According to ωB97X-D3(BJ), the TS of the ligand exchange WH3F3(g) + SiH4(g) → WH4F2(g) + SiH3F(g) (along the singlet reaction coordinate) has a d(W–F) of the breaking bond of 2.14 angstrom, a Mayer bond order of the scissile tungsten–fluorine bond of 0.33, a d(Si–H) of the breaking bond of 1.72 angstrom, a Mayer bond order of the scissile silicon–hydrogen bond of 0.49, an incipient W–H bond distance of 1.89 angstrom and a forming-bond W-H Mayer BO of 0.37.
According to ωB97X-D3(BJ), the abstraction TS for WOF4(g) + SiH3(g) → WOF3(g) + SiH3F(g) (S = 1/2 pathway) has a d(W–F) of the breaking bond of 2.00 angstrom, a Mayer bond order of the scissile tungsten–fluorine bond of 0.63, an incipient Si–F bond distance of 2.16 angstrom and a forming-bond Si-F Mayer BO of 0.29.